1. single gas-phase pair of neutral Hg and Tl atoms, lowest electronic state found, head-on collision, by centre-of-mass energy: scalar-relativistic ωB97M-V (remark: not checked against measurements) minimum interatomic separation R_min in a collision at 300 eV 1.070 Å, minimum interatomic separation R_min in a collision at 1000 eV 0.809 Å, minimum interatomic separation R_min in a collision at 3000 eV 0.605 Å
2. single gas-phase pair of neutral Sb and W atoms, lowest electronic state found, head-on collision, by centre-of-mass energy: scalar-relativistic LDA (remark: not checked against measurements) minimum interatomic separation R_min in a collision at 300 eV 0.989 Å, minimum interatomic separation R_min in a collision at 1000 eV 0.743 Å, minimum interatomic separation R_min in a collision at 3000 eV 0.548 Å
3. single gas-phase pair of neutral F and Tl atoms, lowest electronic state found, head-on collision, by centre-of-mass energy: scalar-relativistic ωB97M-V (remark: not checked against measurements) minimum interatomic separation R_min in a collision at 300 eV 0.739 Å, minimum interatomic separation R_min in a collision at 1000 eV 0.520 Å, minimum interatomic separation R_min in a collision at 3000 eV 0.3528 Å
4. single gas-phase pair of neutral B and Mg atoms, lowest electronic state found, head-on collision, by centre-of-mass energy: scalar-relativistic LDA (remark: not checked against measurements) minimum interatomic separation R_min in a collision at 1000 eV 0.2468 Å, minimum interatomic separation R_min in a collision at 3000 eV 0.1329 Å
5. single gas-phase pair of neutral Cu and Br atoms, lowest electronic state found, head-on collision, by centre-of-mass energy: scalar-relativistic LDA (remark: not checked against measurements) minimum interatomic separation R_min in a collision at 1000 eV 0.580 Å, minimum interatomic separation R_min in a collision at 3000 eV 0.4037 Å
6. single gas-phase pair of neutral Cu and Tc atoms, lowest electronic state found, head-on collision, by centre-of-mass energy: scalar-relativistic LDA (remark: not checked against measurements) minimum interatomic separation R_min in a collision at 1000 eV 0.605 Å, minimum interatomic separation R_min in a collision at 3000 eV 0.4304 Å
7. single gas-phase pair of neutral Si and Ag atoms, lowest electronic state found, head-on collision, by centre-of-mass energy: scalar-relativistic r²SCAN (remark: not checked against measurements) minimum interatomic separation R_min in a collision at 1 eV 1.773 Å, minimum interatomic separation R_min in a collision at 3 eV 1.673 Å, minimum interatomic separation R_min in a collision at 10 eV 1.482 Å, minimum interatomic separation R_min in a collision at 30 eV 1.255 Å, minimum interatomic separation R_min in a collision at 100 eV 1.003 Å, minimum interatomic separation R_min in a collision at 300 eV 0.779 Å
8. single gas-phase pair of neutral C and Tl atoms, lowest electronic state found, head-on collision, by centre-of-mass energy: scalar-relativistic LDA (remark: not checked against measurements; lacks spin-orbit coupling, which matters here) minimum interatomic separation R_min in a collision at 1 eV 1.561 Å, minimum interatomic separation R_min in a collision at 3 eV 1.483 Å, minimum interatomic separation R_min in a collision at 10 eV 1.327 Å, minimum interatomic separation R_min in a collision at 30 eV 1.127 Å, minimum interatomic separation R_min in a collision at 100 eV 0.881 Å
9. an isolated pair of neutral Sc and Mn atoms, lowest electronic state found, head-on collision, by centre-of-mass energy: scalar-relativistic r²SCAN (remark: not checked against measurements) minimum interatomic separation R_min in a collision at 1000 eV 0.4994 Å, minimum interatomic separation R_min in a collision at 3000 eV 0.3338 Å
10. single gas-phase pair of neutral Be and Xe atoms, lowest electronic state found, head-on collision, by centre-of-mass energy: scalar-relativistic MP2 (remark: not checked against measurements) minimum interatomic separation R_min in a collision at 1000 eV 0.3822 Å, minimum interatomic separation R_min in a collision at 3000 eV 0.2369 Å
11. single gas-phase pair of neutral Rh and Ag atoms, lowest electronic state found, head-on collision, by centre-of-mass energy: scalar-relativistic CCSD(T) (remark: not checked against measurements) minimum interatomic separation R_min in a collision at 1 eV 1.995 Å, minimum interatomic separation R_min in a collision at 3 eV 1.886 Å, minimum interatomic separation R_min in a collision at 10 eV 1.680 Å, minimum interatomic separation R_min in a collision at 30 eV 1.446 Å, minimum interatomic separation R_min in a collision at 100 eV 1.176 Å, minimum interatomic separation R_min in a collision at 300 eV 0.929 Å
12. single gas-phase pair of neutral Ti and Br atoms, lowest electronic state found, head-on collision, by centre-of-mass energy: scalar-relativistic PBE0 (remark: not checked against measurements) minimum interatomic separation R_min in a collision at 1 eV 1.768 Å, minimum interatomic separation R_min in a collision at 3 eV 1.696 Å, minimum interatomic separation R_min in a collision at 10 eV 1.539 Å, minimum interatomic separation R_min in a collision at 30 eV 1.324 Å, minimum interatomic separation R_min in a collision at 100 eV 1.042 Å, minimum interatomic separation R_min in a collision at 300 eV 0.794 Å
13. an isolated pair of neutral Al and Cr atoms, lowest electronic state found, head-on collision, by centre-of-mass energy: scalar-relativistic Hartree-Fock (remark: not checked against measurements) minimum interatomic separation R_min in a collision at 1000 eV 0.4332 Å, minimum interatomic separation R_min in a collision at 3000 eV 0.2834 Å
14. single gas-phase pair of neutral Zr and Hg atoms, lowest electronic state found, head-on collision, by centre-of-mass energy: scalar-relativistic LDA (remark: not checked against measurements) minimum interatomic separation R_min in a collision at 1000 eV 0.730 Å, minimum interatomic separation R_min in a collision at 3000 eV 0.532 Å
15. single gas-phase pair of neutral Si and Mn atoms, lowest electronic state found, head-on collision, by centre-of-mass energy: scalar-relativistic Hartree-Fock (remark: not checked against measurements) minimum interatomic separation R_min in a collision at 1 eV 1.969 Å, minimum interatomic separation R_min in a collision at 3 eV 1.809 Å, minimum interatomic separation R_min in a collision at 10 eV 1.518 Å, minimum interatomic separation R_min in a collision at 30 eV 1.193 Å, minimum interatomic separation R_min in a collision at 100 eV 0.911 Å, minimum interatomic separation R_min in a collision at 300 eV 0.680 Å
16. single gas-phase pair of neutral H and Se atoms, lowest electronic state found, head-on collision, by centre-of-mass energy: scalar-relativistic PBE0 (remark: not checked against measurements) minimum interatomic separation R_min in a collision at 1000 eV 0.1685 Å, minimum interatomic separation R_min in a collision at 3000 eV 0.0873 Å